Calculated properties

Calculations on the etch step (*O)3SiF + HF(g) → (*O)2SiF2 + *OH (HF breaking the Si-O back bond) on α-cristobalite SiO₂(101) with 4.9 NH₂ per 100 Å² (1.63 nm² cell) with HSE06-D3(BJ)//r2SCAN+rVV10 with a CCSD(T) cluster correction (remark: not checked against measurements; the surface is metastable, as it has a lower form) yield a reactant adsorption energy (negative if bound) of -0.62 eV and a relative energy of the product (separated reactants = 0) of 0.22 eV.